Y-doped polar orthorhombic Hf0.5Zr0.5O2 (Pca2₁) with Y on 6.25% of cation sites and charge-compensating vacancies on 1.56% of O sites, (001) film at -3% biaxial strain, one quasi-random Hf15Zr15Y2O63 cell; r²SCAN+rVV10; effective coordination number of yttrium 6.3; average bond distance of Y to its bonded neighbors 2.232 Å; effective coordination number of hafnium 6.7; average bond distance of Hf to its bonded neighbors 2.107 Å; effective coordination number of zirconium 6.7; average bond distance of Zr to its bonded neighbors 2.118 Å
layer-ordered yttrium-substituted ZrO2 in the polar oIII phase (Pca2_1, 12.5 cat.% dopant filling consecutive cation planes in turn normal to a, compensated by V_O on 3.12% of the O sublattice), stress-free, Zr28Y4O62 cell; r²SCAN+rVV10 (remark: the polar phase is strongly distorted); effective coordination number of yttrium 6.7; average bond distance of Y to its bonded neighbors 2.286 Å; effective coordination number of zirconium 6.6; average bond distance of Zr to its bonded neighbors 2.143 Å; effective coordination number of oxygen 3.4; average bond distance of O to its bonded neighbors 2.156 Å